InGaGe2O7 in Imma / r2SCAN+D3(BJ) (remark: doubtful: the cell and its end members may not have kept one structure) / excess enthalpy over a mechanical mixture of Fd-3m In2Ge2O7 and Fd-3m Ga2Ge2O7 -5.903 meV atom⁻¹
BeCdSeTe in Pmm2, under uniaxial strain of +0.5% in the [001] direction / DFT (PBEsol) / strain energy per atom 0.094 meV atom⁻¹ / σ (uniaxial, tension positive) 0.254 GPa
ordered In0.8Al0.2As in Imm2 / hybrid DFT (HSE06) / calculated VBM–CBM gap 0.74 eV
Ti3Cu in Pm-3n / r2SCAN+rVV10 / density of electronic states g(E) within roughly 0.2 eV on either side of the Fermi level 1.132 states/eV per atom